Calculated properties

| Formula | Space group | System | Theory | Remark | Result |
|---|---|---|---|---|---|
| alpha-cristobalite SiO2 (101) surface, single silanol coverage 4.9 /nm² | - | reaction O-H* + B2H6 → O-B2H5* + H2 (first ligand exchange), A = 1.63 nm² per surface cell | transition-state theory on r2SCAN+rVV10 | this method missed its lab check on barriers; a lower path may exist; other bonds change too | log10 of the rate of crossing the barrier in s⁻¹ (from the gas at 1 Torr, per free site, 100 °C) -7.3; log10 of the rate of crossing the barrier in s⁻¹ (from the gas at 1 Torr, per free site, 200 °C) -5.3; log10 of the rate of crossing the barrier in s⁻¹ (from the gas at 1 Torr, per free site, 300 °C) -4.0; log10 of the rate of crossing the barrier in s⁻¹ (from the gas at 1 Torr, per free site, 400 °C) -3.1; log10 of the rate constant of crossing the barrier in s⁻¹ (from the adsorbed state, 100 °C) -0.4; log10 of the rate constant of crossing the barrier in s⁻¹ (from the adsorbed state, 200 °C) 2.1 |
| the gas-phase dissociation ReO3(OH) → ReO3 + OH | - | - | CCSD(T)//ωB97X-D3(BJ) | not checked against measurements; some of this molecule's thresholds have a large triples correction | bond dissociation energy at 0 K 4.55 eV |
| the gas-phase dissociation TiCl3(OCH2CF3) → TiCl2(OCH2CF3) + Cl | - | - | r2SCAN-D4//ωB97X-D3(BJ) | not checked against measurements | bond dissociation energy at 0 K 4.25 eV |
| bare (111) face of platinum | - | dicarbonyl(methylcyclopentadienyl)(nitrosyl)molybdenum adsorbed, A = 1.07 nm² per cell | rev-vdW-DF2//r2SCAN+rVV10 | this method missed its lab check on desorption; its electronic state is in doubt | molecular adsorption energy (negative if bound) -2.71 eV |
| molecular N2 at an interstitial site in a-Ga-Zn-O (Ga:Zn atomic ratio 1:2) | - | defect charge 0, in molecular form as N2, without metal–nitrogen bonding | r2SCAN | a learned potential made the glass | N-N bond length 1.094 Å; highest harmonic wavenumber of the defect's atoms, with the host held 2403 cm-1; mean Bader charge of that N -0.02 e |
| chlorinated (-111) facet of m-HfO2 carrying 9.2 Cl per square nanometre | - | reaction Hf(OCH3)3* + Cl* + CH3OH(g) → Hf(OCH3)4* + HCl(g) at a top Hf atom (originally bonded to 4 O and 3 Cl), surface area of 1.31 nm² per cell | rev-vdW-DF2//r2SCAN+rVV10 | not checked against measurements; a state may be metastable; includes the strain of a crowded layer; may include a rearrangement of the surface | reaction energy of the ligand's uptake -0.03 eV |
| H-occupied O vacancy in amorphous In-Ga oxide with In:Ga = 2:1 | - | averaged over sites | HSE06 + transition-state theory with r2SCAN prefactors | a learned potential made the glass; not checked against measurements; in r2SCAN it would probably ionise first at some sites | log10 of the lowest-barrier hop's rate per second (charge +1, from H on metal to a hydroxyl, at 100 °C) -2.6; log10 of the lowest-barrier hop's rate per second (charge +1, from H on metal to a hydroxyl, at 250 °C) 1.9; log10 of the lowest-barrier hop's rate per second (charge +1, from H on metal to a hydroxyl, at 400 °C) 4.4 |
| amorphous Si3N4 with 4.3 NH2 and 4.3 NH per nm² | - | MoCl5 adsorbed on a full inhibitor layer of benzotriazole (bound by benzotriazole + NH2* → C6H4N3* + NH3; 3.4 per nm²), 1.16 nm² cell, gas at 10 Pa | transition-state theory on HSE06-D3(BJ)//r2SCAN+rVV10 | not checked against measurements; one patch of a glass that a learned potential made; the slab has a lower form; with estimated vibrations | log10 of the equilibrium fractional coverage by the intact molecule, ignoring reactions (400 °C) -7.3 |
| 4H-SiC | P63mc | Se on C's site, 4H polytype, hexagonal (h) C site, neutral, 1e20 defects/cm³, averaged over directions | PBEsol (partly with r2SCAN force constants) + T-matrix and Boltzmann transport | the same calculation in r2SCAN missed its lab check; from a small supercell, whose images affect the defect strongly | lattice thermal conductivity at 300 K (free paths limited by boundaries to 20 nm) 23.1 W/(m K); lattice thermal conductivity at 300 K (free paths limited by boundaries to 100 nm) 45.5 W/(m K); lattice thermal conductivity at 300 K (free paths limited by boundaries to 1000 nm) 74.3 W/(m K) |
| gas-phase DEA reaction IrOI + e⁻ → IrO + I⁻ | - | - | PBE0-D3(BJ)//ωB97X-D3(BJ) | not checked against measurements; a ground state's spin is unsure | thermochemical threshold energy at 0 K -0.16 eV |
| RuO4 adsorbed on Ru(0001) | - | - | RPBE//rev-vdW-DF2 | the same calculation in rev-vdW-DF2 missed its lab check; some starts fell apart, so it may be short-lived | adsorption energy (negative if bound) -2.85 eV; formation energy (against Ru(s), H2O(g) and H2(g)) 3.13 eV |
| bare (110) face of molybdenum | - | reaction MoOCl4 → MoOCl3* + Cl* at a full inhibitor layer of acetic acid (bound by AcOH → C2H3O* + O* + ½ H2; 3.9 per nm²), at a gas pressure of 10 Pa, in a 1.54 nm² simulation cell | transition-state theory on optB88-vdW//r2SCAN+rVV10 | not checked against measurements; from a constrained structure, not a true saddle; other bonds change too; with estimated vibrations | log10 of the net rate per site in s⁻¹, ignoring competing reactions (250 °C) 4.2; log10 of the net rate per site in s⁻¹, ignoring competing reactions (400 °C) 4.1; log10 of the net rate per site in s⁻¹, ignoring competing reactions (550 °C) 4.0 |
| tetragonal perovskite BaO3Ti | - | point defect C_i | DD-RSH-CAM | the perfect host is probably unstable at 0 K; a charge may not be stable; a lower state may be missing; this method missed its lab check | lowest stable charge -2 e |
| the reaction Ni(acac)2(g) + 5 AlH3(N(CH3)3)(g) → NiAl3(s) + 2 AlH2(acac)(g) + 5 N(CH3)3(g) + 11/2 H2(g) | - | acac: acetylacetonate | ωB97M(2) with measured sublimation enthalpies and rev-vdW-DF2's formation energy of the solid | the same calculation in ωB97M-V missed its lab check | reaction enthalpy at 298 K -3.30 eV |
| Nb | Im-3m | interstitial C, in the lowest form on its migration path | r2SCAN | the same calculation in PBEsol missed its lab check | lowest principal value of the elastic dipole (positive if it expands the crystal) 7.9 eV; middle principal value of the elastic dipole (positive if it expands the crystal) 7.9 eV; highest principal value of the elastic dipole (positive if it expands the crystal) 14.9 eV |
| gaseous ZrCp(OH)3 | - | name: (cyclopentadienyl)trihydroxozirconium | ωB97M-V//ωB97X-D3(BJ) | - | C 2p share of the orbital emptied by vertical ionization 83 %; O 2p share of the orbital emptied by vertical ionization 7 %; Zr 4d share of the orbital emptied by vertical ionization 7 %; root-mean-square radius of the orbital emptied by vertical ionization 1.9 Å |